| crystal | space group | case | theory | remark | result |
|---|---|---|---|---|---|
| cubic TaC (tantalum carbide) | Fm-3m | boron interstitial migration, under 1 bar each of B2H6 and H2, as if the solution stayed dilute and no compound formed | r²SCAN+rVV10 + harmonic transition-state theory on rescaled r²SCAN geometries and vibrations | not checked against measurements | log10 of the permeability in atoms/(m s) (100 °C) -42.1; log10 of the permeability in atoms/(m s) (400 °C) -11.0; log10 of the permeability in atoms/(m s) (800 °C) 3.5 |
| free-standing ZrO<sub>2</sub> slab (parent phase: polar orthorhombic Pca21, orientation: (001), cation layers: 8) | - | polar axis c, with 2 × (O replaced by 2 F) on each face per 27 Å² cell, faces named by its polarization as cut | r²SCAN+rVV10 | not checked against measurements; the film left that phase as it relaxed, and what it became depends on the search; rough, as the bare film leaves this phase | energy change from the bare film (per O replaced by 2 F, taking up HF and giving off H2O, negative if favorable) -2.700 eV |
| amorphous SiO<sub>2</sub> film surface with an areal OH density of 4.1/nm² | - | reaction [C4H10O2Si]H* + HfCl4 → [C4H10O2Si]HfCl3* + HCl at a full inhibitor layer of butyltrihydroxysilane (bound by Si(nBu)(OH)3 + H* → SiC4H11O2* + H2O; 2.8 per nm²), less one molecule per cell,, 1.45 nm² cell, gas at 10 Pa | transition-state theory on r²SCAN+rVV10 | not checked against measurements; one patch of a glass that a learned potential made; the slab has a lower form; with estimated vibrations | log10 of the prefactor of the reaction from the adsorbed state in s⁻¹ (250 °C) 13.6; log10 of the rate constant of the reaction from the adsorbed state in s⁻¹ (250 °C) 6.2 |
| orthorhombic IrSi (iridium monosilicide) | Pnma | nitrogen interstitial migration | r²SCAN+rVV10 on rescaled r²SCAN geometries | not checked against measurements; reaching this path from the most stable site may cost more | migration barrier for diffusion in three dimensions (without zero-point energy) 1.60 eV; migration barrier for diffusion in three dimensions (with zero-point energy from r2SCAN) 1.56 eV |
| pseudomorphic Fe/W(110) | - | - | r²SCAN+rVV10 | - | biaxial misfit strain (positive if stretched) (against its own bcc (110)) 10.7 % |
| gas-phase reaction [InEtCl2]2 → 2 InEtCl2 | - | - | a collision-limit estimate on CCSD(T)//PBE0-D3(BJ) | not checked against measurements | log10 of an upper bound on the high-pressure rate constant in s⁻¹ (200 °C) 4.6; log10 of an upper bound on the high-pressure rate constant in s⁻¹ (300 °C) 7.3; log10 of an upper bound on the high-pressure rate constant in s⁻¹ (400 °C) 9.2 |
| a-InGaZnO (In:Ga:Zn = 1:1:4) | - | O atom (bonded to 1 In, 1 Ga and 1 Zn; 2.77 Å from the defect) at interstitial H (charge -1; as a hydroxyl; nearest metals Zn at 2.3 Å, In at 2.6 Å, Ga at 2.7 Å, In at 2.8 Å and Ga at 2.8 Å) | HSE06 on r²SCAN geometries | such values missed their lab check; a learned potential made the glass; it may ionize in a larger cell; metals trap two of the electrons, and in HSE06 such forms are almost never as stable as charge +1 | quadrupole coupling C_Q of ¹⁷O 4.87 MHz |
| antipolar Pbca phase of Hf<sub>0.5</sub>Zr<sub>0.5</sub>O<sub>2</sub> with Sc substituted on 6.25% of the cation sites and 1.56% of the O sites vacant for charge compensation | - | clamped to the polar phase's (001) plane at +2% biaxial strain, in its own lowest orientation, one quasi-random Hf15Zr15Sc2O63 cell | r²SCAN | not checked against measurements | energy relative to the polar Pca21 film -17.8 meV per formula unit |